Calculated properties

BEEF-vdW gives Eu2PBr (R-3m) a net moment of 3.50 μB/atom.